Simulation summary

| Formula | Symmetry | Theory | Formation energy from the elements [eV per atom] |
|---|---|---|---|
| Hg4S3Se | Pmn21 | hybrid DFT (HSE06) | -0.3 |
| tetragonal LaCo₂GeSi | I4mm, no. 107 | PET-OMat-S (machine-learned potential) | -0.7 |